Simulation summary

r2SCAN+rVV10 run on La,Gd-codoped polar orthorhombic (Pca2_1) ZrO2 with La on 3.12% and Gd on 3.12% of the cation sites and compensating vacancies on 1.56% of the O sites, zero stress, one Zr30LaGdO63 SQS supercell, coherent switching, oxygen moving across the cation planes, Pbcm pathway (remark: this method missed its lab check; real films switch at far lower fields) finished: intrinsic coercive field from the path's steepest slope (forward) = 14.0 MV/cm, intrinsic coercive field from the path's steepest slope (backward) = 14.5 MV/cm
r2SCAN+rVV10 run on wurtzite GaN with Y on 8.33% of the cation sites, (0001) film at -1% biaxial strain, one quasi-random Ga44Y4N48 cell, uniform polarization reversal through the layered hexagonal structure (remark: this method missed its lab check; real films switch at far lower fields) finished: intrinsic coercive field from the path's steepest slope (forward) = 44.8 MV/cm, intrinsic coercive field from the path's steepest slope (backward) = 44.8 MV/cm
DFT-LDA run on Pca2₁ HfO2 with 3.12% Mg on cation sites, compensated by vacancies on 1.56% of O sites, (111) film, -2% biaxial strain, Hf31MgO63 SQS cell, homogeneous polarization switching via Pbcm with O crossing the cation planes (remark: the same calculation in r2SCAN+rVV10 missed its lab check; real films switch at far lower fields) finished: intrinsic coercive field from the path's steepest slope (forward) = 19.7 MV/cm, intrinsic coercive field from the path's steepest slope (backward) = 18.1 MV/cm
DFT-LDA run on wurtzite Al0.75Sc0.25N with Si on 6.25% of the cation sites and compensating vacancies on 2.08% of the cation sites, stress-free, one quasi-random Al32Sc12Si3N48 cell, uniform polarization reversal through the layered hexagonal structure (remark: the same calculation in r2SCAN+rVV10 missed its lab check; real films switch at far lower fields) finished: intrinsic coercive field from the path's steepest slope (forward) = 14.7 MV/cm, intrinsic coercive field from the path's steepest slope (backward) = 15.9 MV/cm
r2SCAN+rVV10 run on polar Pca2₁ phase of Hf0.5Zr0.5O2 with 6.25 cat.% Ce, (001) film, -2% biaxial strain, Hf15Zr15Ce2O64 SQS cell, homogeneous polarization switching via Pbcm with O crossing the cation planes (remark: this method missed its lab check; real films switch at far lower fields) finished: intrinsic coercive field from the path's steepest slope (forward) = 17.6 MV/cm, intrinsic coercive field from the path's steepest slope (backward) = 17.4 MV/cm
r²SCAN run on polar orthorhombic HfO2 doped with 75% Zr (cation-site basis), dopant-ordered by filling adjacent cation planes perpendicular to the Pca2_1 c axis in turn, zero stress, Zr24Hf8O64 supercell, homogeneous switching with the polar and spacer layers exchanging roles (remark: the same calculation in r2SCAN+rVV10 missed its lab check; another path to the same state is lower; real films switch at far lower fields) finished: intrinsic coercive field from the path's steepest slope (forward) = 13.6 MV/cm, intrinsic coercive field from the path's steepest slope (backward) = 13.7 MV/cm
r2SCAN+rVV10 run on Ga- and F-doped o-ZrO2 (Pca2₁), Ga on 6.25% of cation sites and F on 3.12% of anion sites, zero stress, one Zr30Ga2O62F2 SQS supercell, coherent switching, oxygen moving across the cation planes, Pbcm pathway (remark: this method missed its lab check; real films switch at far lower fields) finished: intrinsic coercive field from the path's steepest slope (forward) = 11.4 MV/cm, intrinsic coercive field from the path's steepest slope (backward) = 11.4 MV/cm
GGA-PBEsol run on Pca2₁ ZrO2 with 6.25% Sc on cation sites, compensated by vacancies on 1.56% of O sites, (111) epitaxial film, biaxial strain of -2%, alloy modelled by one Zr30Sc2O63 SQS, spatially uniform switching via a tetragonal structure (remark: the same calculation in r2SCAN+rVV10 missed its lab check; probably an upper bound; real films switch at far lower fields) finished: intrinsic coercive field from the path's steepest slope (forward) = 7.4 MV/cm, intrinsic coercive field from the path's steepest slope (backward) = 7.2 MV/cm
r2SCAN+rVV10 run on polar orthorhombic (Pca21) ZrO2 with Gd on 6.25% of the cation sites and compensating vacancies on 1.56% of the O sites, (111) film at +1% biaxial strain, one quasi-random Zr30Gd2O63 cell, uniform polarization reversal through the tetragonal structure (remark: this method missed its lab check; the tetragonal structure is distorted; real films switch at far lower fields) finished: intrinsic coercive field from the path's steepest slope (forward) = 7.4 MV/cm, intrinsic coercive field from the path's steepest slope (backward) = 5.1 MV/cm
r²SCAN run on polar orthorhombic (Pca21) Hf0.5Zr0.5O2 with Si on 6.25% of the cation sites, (111) film at -1% biaxial strain, one quasi-random Hf15Zr15Si2O64 cell, uniform polarization reversal through the tetragonal structure (remark: the same calculation in r2SCAN+rVV10 missed its lab check; the tetragonal structure is distorted; real films switch at far lower fields) finished: intrinsic coercive field from the path's steepest slope (forward) = 11.2 MV/cm, intrinsic coercive field from the path's steepest slope (backward) = 9.1 MV/cm
r2SCAN+rVV10 run on polar orthorhombic (Pca21) ZrO2 with Ba on 3.12% of the cation sites and compensating vacancies on 1.56% of the O sites, (111) film at 0% biaxial strain, one quasi-random Zr31BaO63 cell, uniform polarization reversal with oxygen crossing the cation planes, through Pbcm (remark: this method missed its lab check; real films switch at far lower fields) finished: intrinsic coercive field from the path's steepest slope (forward) = 15.2 MV/cm, intrinsic coercive field from the path's steepest slope (backward) = 14.2 MV/cm
GGA-PBEsol run on wurtzite AlN with Hf on 18.8% of the cation sites and compensating vacancies on 6.25% of the cation sites, stress-free, one quasi-random Al36Hf9N48 cell, uniform polarization reversal through the layered hexagonal structure (remark: the same calculation in r2SCAN+rVV10 missed its lab check; real films switch at far lower fields) finished: intrinsic coercive field from the path's steepest slope (forward) = 10.0 MV/cm, intrinsic coercive field from the path's steepest slope (backward) = 11.4 MV/cm
DFT-LDA run on polar orthorhombic (Pca21) ZrO2 with Gd on 3.12% of the cation sites, Sc on 3.12% of the cation sites and compensating vacancies on 1.56% of the O sites, stress-free, one quasi-random Zr30GdScO63 cell, uniform polarization reversal with oxygen crossing the cation planes, through Pbcm (remark: the same calculation in r2SCAN+rVV10 missed its lab check; real films switch at far lower fields) finished: intrinsic coercive field from the path's steepest slope (forward) = 15.6 MV/cm, intrinsic coercive field from the path's steepest slope (backward) = 14.9 MV/cm
r²SCAN run on polar orthorhombic (Pca21) Hf0.5Zr0.5O2 with Sc on 6.25% of the cation sites and compensating vacancies on 1.56% of the O sites, (111) film at -3% biaxial strain, one quasi-random Hf15Zr15Sc2O63 cell, uniform polarization reversal through the tetragonal structure (remark: the same calculation in r2SCAN+rVV10 missed its lab check; probably an upper bound; real films switch at far lower fields) finished: intrinsic coercive field from the path's steepest slope (forward) = 6.7 MV/cm, intrinsic coercive field from the path's steepest slope (backward) = 8.3 MV/cm
r2SCAN+rVV10 run on polar orthorhombic (Pca21) Hf0.5Zr0.5O2 with Gd on 6.25% of the cation sites and Ta on 6.25% of the cation sites, zero external stress, one special quasi-random Hf14Zr14Gd2Ta2O64 cell, domain-wall-free switching with interchange of the spacer and polar layers (remark: this method missed its lab check; another path to the same state is lower; real films switch at far lower fields) finished: intrinsic coercive field from the path's steepest slope (forward) = 13.5 MV/cm, intrinsic coercive field from the path's steepest slope (backward) = 14.2 MV/cm
GGA-PBEsol run on polar orthorhombic (Pca21) ZrO2 with Sr on 3.12% of the cation sites and compensating vacancies on 1.56% of the O sites, (001) film at +2% biaxial strain, one quasi-random Zr31SrO63 cell, uniform polarization reversal with oxygen crossing the cation planes, through Pbcm (remark: the same calculation in r2SCAN+rVV10 missed its lab check; real films switch at far lower fields) finished: intrinsic coercive field from the path's steepest slope (forward) = 14.4 MV/cm, intrinsic coercive field from the path's steepest slope (backward) = 14.3 MV/cm
DFT-LDA run on wurtzite AlN alloyed with B at 8.33% of the cation sites, ε = 0% (biaxial), (0001) film, Al44B4N48 SQS supercell, collective wurtzite-to-wurtzite inversion via the layered-hexagonal geometry (remark: the same calculation in r2SCAN+rVV10 missed its lab check; real films switch at far lower fields) finished: intrinsic coercive field from the path's steepest slope (forward) = 35.3 MV/cm, intrinsic coercive field from the path's steepest slope (backward) = 35.6 MV/cm
r²SCAN run on hexagonal wurtzite AlN with a cation-site Ti fraction of 4.17% and an anion-site C fraction of 4.17%, zero stress, single Al46Ti2C2N46 SQS, homogeneous polarization switching via the nonpolar h-BN-like phase (remark: the same calculation in r2SCAN+rVV10 missed its lab check; real films switch at far lower fields) finished: intrinsic coercive field from the path's steepest slope (forward) = 28.9 MV/cm, intrinsic coercive field from the path's steepest slope (backward) = 26.8 MV/cm
GGA-PBEsol run on polar orthorhombic (Pca21) HfO2 with In on 6.25% of the cation sites and Ta on 6.25% of the cation sites, zero external stress, one special quasi-random Hf28In2Ta2O64 cell, domain-wall-free switching with interchange of the spacer and polar layers (remark: the same calculation in r2SCAN+rVV10 missed its lab check; real films switch at far lower fields) finished: intrinsic coercive field from the path's steepest slope (forward) = 14.3 MV/cm, intrinsic coercive field from the path's steepest slope (backward) = 15.1 MV/cm
r2SCAN+rVV10 run on wurtzite GaN alloyed with Sc at 50% of the cation sites, ε = +3% (biaxial), (0001) film, Ga24Sc24N48 SQS supercell, collective wurtzite-to-wurtzite inversion via the layered-hexagonal geometry (remark: this method missed its lab check; real films switch at far lower fields) finished: intrinsic coercive field from the path's steepest slope (forward) = 8.1 MV/cm, intrinsic coercive field from the path's steepest slope (backward) = 7.9 MV/cm
r²SCAN run on Gd,Si-codoped polar orthorhombic (Pca2_1) HfO2 with Gd on 6.25% and Si on 3.12% of the cation sites and compensating vacancies on 1.56% of the O sites, stress-free, one Hf29Gd2SiO63 SQS, homogeneous ferroelectric reversal along the tetragonal-mediated path (remark: the same calculation in r2SCAN+rVV10 missed its lab check; real films switch at far lower fields) finished: intrinsic coercive field from the path's steepest slope (forward) = 10.5 MV/cm, intrinsic coercive field from the path's steepest slope (backward) = 8.2 MV/cm
r2SCAN+rVV10 run on wurtzite GaN with Ge on 6.25% of the cation sites and compensating vacancies on 2.08% of the cation sites, stress-free, one quasi-random Ga44Ge3N48 cell, uniform polarization reversal through the layered hexagonal structure (remark: this method missed its lab check; real films switch at far lower fields) finished: intrinsic coercive field from the path's steepest slope (forward) = 38.9 MV/cm, intrinsic coercive field from the path's steepest slope (backward) = 38.8 MV/cm
r²SCAN run on polar Pca2₁ phase of Hf0.5Zr0.5O2 with 6.25 cat.% Ge, (111) epitaxial film, biaxial strain of 0%, alloy modelled by one Hf15Zr15Ge2O64 SQS, spatially uniform switching via a tetragonal structure (remark: the same calculation in r2SCAN+rVV10 missed its lab check; real films switch at far lower fields) finished: intrinsic coercive field from the path's steepest slope (forward) = 8.2 MV/cm, intrinsic coercive field from the path's steepest slope (backward) = 8.3 MV/cm
r²SCAN run on polar orthorhombic (Pca21) ZrO2 with Ti on 6.25% of the cation sites, (111) film at -3% biaxial strain, one quasi-random Zr30Ti2O64 cell, uniform polarization reversal with the polar and spacer layers swapping roles (remark: the same calculation in r2SCAN+rVV10 missed its lab check; real films switch at far lower fields) finished: intrinsic coercive field from the path's steepest slope (forward) = 9.7 MV/cm, intrinsic coercive field from the path's steepest slope (backward) = 9.8 MV/cm